{"compound": "initially bare amorphous HfO2, with O replaced by 2 F at 7.5 per nm²", "system": "recoil ejection of HfF5 from the surface, kick along the outward normal to the group HfF5 as a whole with ligands that it shared with its neighbours, which has 2 Hf-F and 4 F-Hf bonds to the surface and whose Hf lies 1.82 Å below the highest atom, 1.19 nm² cell at 0 K, one trajectory after a recoil of 16.5 eV", "method": "r2SCAN molecular dynamics", "remark": "may be off, as the trajectory didn't conserve energy well; a learned potential made the glass", "HfF5 restoring force (t = 15.78 fs) [eV/Å]": 6.23, "HfF5 restoring force (t = 31.91 fs) [eV/Å]": 5.70, "HfF5 restoring force (t = 50.57 fs) [eV/Å]": 3.42, "HfF5 restoring force (t = 73.06 fs) [eV/Å]": 2.47, "HfF5 restoring force (t = 95.57 fs) [eV/Å]": 1.80, "HfF5 restoring force (t = 118.37 fs) [eV/Å]": 1.08}
{"compound": "HfZrO4", "space_group": "P2_1, no. 4", "system": "Be incorporated on the Zr sublattice (Be_Zr), an ordered alloy", "method": "r2SCAN with HSE06 band edges + a polaron self-interaction correction", "remark": "a charge may not be stable; such peaks were too low in GaN", "luminescence band maximum for radiative capture of an electron by the defect with charge -1 [eV]": 3.35}